Calculated properties

At the PBEsol level, Ba4 Bi1 Br1 Te2 in #139 shows a lowest optical phonon at the zone centre (negative if imaginary) of 38.57 cm⁻¹. At the PBEsol level, ReRh2 in Immm shows a lowest optical phonon at the zone centre (negative if imaginary) of 140.4 cm⁻¹. At the PBEsol level, Al2 Ir1 Ru3 Ta2 in #99 shows a lowest optical phonon at the zone centre (negative if imaginary) of 68.58 cm⁻¹. According to PBEsol, Al1 As4 B1 Ga2 in #160 has a lowest optical phonon at the zone centre (negative if imaginary) of 51.71 cm⁻¹. At the PET-OMAD-S (machine-learned potential) level, N4 Ti1 W2 Zr1 in #38 shows a lowest optical phonon at the zone centre (negative if imaginary) of 162.8 cm⁻¹. At the r2SCAN level, Ag1 Ca2 F6 Li1 in #146 shows a lowest optical phonon at the zone centre (negative if imaginary) of 59.19 cm⁻¹, a mean electronic relative permittivity of 2.264, a long-wavelength refractive index (mean over directions) of 1.505 and a birefringence (extraordinary less ordinary index) of -0.007. At the r2SCAN level, Co2 Ga1 Hf1 in #123 (+3% biaxial strain in the (001) plane) (remark: doubtful) shows a lowest optical phonon at the zone centre (negative if imaginary) of 114.3 cm⁻¹. At the r²SCAN+D3(BJ) level, Nb1 S1 Se3 W1 in #156 shows a lowest optical phonon at the zone centre (negative if imaginary) of 23.07 cm⁻¹. According to rVV10, Cl6 Cu2 Ti1 in #146 (on the lattice of Cu2SnCl6) has a lowest optical phonon at the zone centre (negative if imaginary) of 57.38 cm⁻¹. According to PBEsol, Se1 Sn3 Te2 in #164 (on the lattice of Ge3SeTe2) has a lowest optical phonon at the zone centre (negative if imaginary) of 84.49 cm⁻¹. According to PBEsol, Al1 B2 N3 in #156 has a lowest optical phonon at the zone centre (negative if imaginary) of 233.5 cm⁻¹, a mean lattice thermal conductivity at 300 K of 122.7 W/(m K), a lattice thermal conductivity across the c axis at 300 K of 139.6 W/(m K), a lattice thermal conductivity along the c axis at 300 K of 88.91 W/(m K) and a mean lattice thermal conductivity at 300 K with a single isotope of each element of 131.5 W/(m K). According to HSE06, Ru2CuAl3 in Cmmm has a lowest optical phonon at the zone centre (negative if imaginary) of 147.8 cm⁻¹.